Compound  Space group  System  Functional  Remark  Result
delafossite copper indium oxide  -  In on the Cu site, in the growth environment that most promotes this defect  r2SCAN with HSE06 band edges  further charges may be stable  formation energy ΔEf with the Fermi level at the center of the bandgap 2.16 eV
Ba3MoO6(100) surface  #12  top layer 2 O, then BaMo and, on the other side, top layer O, then Ba  r²SCAN  -  surface energy averaged over both terminations 0.58 J m-2; azimuthally averaged mean surface stress (tensile > 0) 0.5 N/m
MgCdTe2  #115  Mg vacancy  r2SCAN+rVV10 with HSE06 band edges  further charges may be stable  unpaired electron count at charge +2 0.00; unpaired electron count at charge -1 1; unpaired electron count at charge -2 0.00
Li2O  Pnma  N on O's site  r2SCAN with HSE06 band edges  -  full width at half maximum of the emission band at 300 K for electron capture at charge 0 0.76 eV
TlPrTe2(10-110) surface  #166  top layer Te, then TlPr  r2SCAN+rVV10  -  γ_surf 0.43 J m-2
NaLi2CuBr4  #121  Li on the Cu site, μi fixed by the host's decomposition phases  r2SCAN+rVV10 with HSE06 band edges  Its formation energy is below zero at every Fermi level, so either the crystal takes up this defect in bulk, or a competing phase that would limit it isn't listed  formation energy ΔEf with the Fermi level at the center of the bandgap -0.12 eV
defect chalcopyrite HgAl2Se4  -  Se on the Hg site  r2SCAN with HSE06 band edges  -  full width at half maximum of the emission band at 300 K for electron capture at charge +1 0.37 eV
trititanium aluminide(10-10) surface  #194  top layer 2 Ti, then TiAl  r²SCAN  -  scalar surface stress ½ Tr f (positive if tensile) 1.6 N/m
magnesium metasilicate perovskite  -  substitutional N impurity at the O site, crystallographic site 8d, x/a = 0.2, y/b = 0.55, z/c = 0.7  HSE06  -  (1+/0) CTL above the VBM 1.59 eV; donor ionization energy (1+/0) 6.35 eV; acceptor ionization energy (0/1−) 2.67 eV; (0/1−) CTL below the CBM 5.27 eV
monoclinic hafnium oxide  -  substitutional S impurity at the O site paired with a substitutional Sc impurity at the Hf site  HSE06  S_O–Sc_Hf(+5) may not be converged; a level of S_O–Sc_Hf may be missing  magnetic moment (q = +5) 0 Bohr magnetons
Sr2Bi2O7  #74  Bi vacancy, Wyckoff 4d, x = 0.25, y = 0.25, z = 0.75  r2SCAN with HSE06 band edges  further charges may be stable  ZPL (h⁺ capture at q = +2) 1.49 eV; relaxation energy E_rel (hole capture, initial charge +2) 0.77 eV; Eem (radiative h⁺ capture, initial charge +2) 0.72 eV; PL band width W(300 K) for hole capture by the +2 state 0.53 eV
Sr2Ag2NiO2Se2  #139  -  r²SCAN  -  magnetic moment per atom 0.00 μ_B/atom
BiMg2O2(PO4)  #62  substitutional Ho impurity at the Bi site, in the growth environment that most promotes this defect  r2SCAN with HSE06 band edges  -  formation energy ΔEf with the Fermi level at the center of the bandgap 1.39 eV
C14H9CuNO5(100) surface  #4  top layer H (out of C3H3), then H (out of CH), 2 C (out of C3H2), H, CH2 (out of C3H2), N, C, C (out of CH), C3H2 (out of C3H3) and C, from the bulk band edges  r2SCAN+rVV10  -  ionization potential (IP) 4.38 eV
rorisite (calcium fluorochloride)  -  (103) facet, top layer CaCl, then F, from the bulk band edges  r²SCAN  -  ionization potential (IP) 7.41 eV
Zr5Pd9P7(011) surface  #38  top layer a half-occupied layer of P, then Pd  r²SCAN  -  electron work function 4.99 eV
alpha-strontium cyanamide  #62  N vacancy, direct coordinates 0.42 0.25 0.32, Wyckoff symbol 4c  r2SCAN with HSE06 band edges  -  unpaired electron count at charge +1 0.00; unpaired electron count at charge 0 1
Ba3SrMo4O16(011) surface  #1  top layer 2 O, then 2 O and BaSrMo2 and, on the other side, top layer 2 O, then 2 O and Ba2Mo2  r²SCAN  -  surface energy averaged over both terminations 0.44 J m-2; azimuthally averaged mean surface stress (tensile > 0) 0.8 N/m
niobium trisulfide  #11  -  r2SCAN+rVV10  -  energy per unit area required to peel a layer from the bulk 25.6 meV/Å²; E_exfoliation 52 meV per atom; single-layer electronic density of states at the Fermi energy 0.28 per eV per atom; monolayer WF 5.08 eV; monolayer thickness excluding van der Waals radii 5.87 angstrom
V2Fe3Ge2  R3m  (01-12) surface, ending in half a plane of Fe over 2 Ge, from the bulk band edges  r²SCAN  -  ionization potential (IP) 4.94 eV
TiTa3O6(21-34) surface  #148  top layer TiTa3O6, then TiTa3O6  r2SCAN+U  -  scalar surface stress ½ Tr f (positive if tensile) 1.4 N/m
barium hexafluorozirconate  #67  Zr on the Ba site, in the growth environment that most promotes this defect  r2SCAN with HSE06 band edges  -  formation energy in the +3 charge state with the Fermi level at the valence band maximum -12.17 eV; formation energy in the +2 charge state with the Fermi level at the valence band maximum -11.59 eV; formation energy in the +1 charge state with the Fermi level at the valence band maximum -5.12 eV; formation energy in the 0 charge state with the Fermi level at the valence band maximum 2.11 eV
wurtzite-stannite Ag2HgSnSe4  -  Ag vacancy, in the growth environment that most promotes this defect  r2SCAN+rVV10 with HSE06 band edges  further charges may be stable  formation energy ΔEf with the Fermi level at the center of the bandgap 0.39 eV
Zn3BeTe4  #121  Zn vacancy, Wyckoff site 2a, x = 0, y = 0, z = 0  r2SCAN+rVV10 with HSE06 band edges  -  acceptor ionization energy (0/1−) 0.18 eV; (0/1−) CTL below the CBM 2.60 eV; (1−/2−) CTL above the VBM 0.51 eV; (1−/2−) CTL below the CBM 2.27 eV
Tl2HfSe3(10-1) surface  #11  top layer Tl, then Se, from the bulk band edges  r2SCAN+rVV10  -  conduction band minimum below the vacuum level 3.71 eV
BaZn2Si2O7  #63  substitutional Li impurity at the Zn site  r2SCAN with HSE06 band edges  further charges may be stable  full width at half maximum of the emission band at 300 K for electron capture at charge 0 0.77 eV
α-cristobalite germanium dioxide(001) surface  -  top layer O, then Ge, from the bulk band edges  HSE06  -  ionization potential (IP) 10.75 eV
Ru2CrGe(111) surface  #225  top layer Ru, then Cr, from the bulk band edges  r²SCAN  -  ionization potential (IP) 4.00 eV
PZT 20/80  #35  substitutional N impurity at the O site, 8f (0.25, 0.35, 0.35)  HSE06  -  (3+/2+) CTL above the VBM 0.24 eV; (3+/2+) CTL below the CBM 2.97 eV
rhombohedral yttrium oxyfluoride  -  Si_i diffusion, neutral charge state  r²SCAN  In r2SCAN a form with the displaced host atom further from the guest, or the host further rearranged, lies up to 0.4 eV below the lowest compact form; In r2SCAN the search met a form with two or more host atoms on other elements' sites, 1.7 eV under the path's top  migration barrier in the (0 0 1) plane 1.10 eV; upper-bound migration barrier for 3D percolation 1.40 eV
orpiment (arsenic trisulfide)  -  substitutional Pr impurity at the As site, on the 4e position, fractional coordinates 0.1, 0.31, 0.23  r2SCAN+rVV10 with HSE06 band edges  further charges may be stable; 4f levels left out  (2+/0) CTL above the VBM 0.73 eV; (2+/0) CTL below the CBM 1.99 eV; acceptor ionization energy (0/1−) 2.27 eV; (0/1−) CTL below the CBM 0.45 eV
lanthanum indate(21-30) surface  #185  top layer a half-occupied layer of O, then 0.5 In (out of LaInO), a half-occupied layer of O, LaIn0.5O2 (out of LaInO3) and LaInO3, from the bulk band edges  r²SCAN  -  ionization potential (IP) 5.74 eV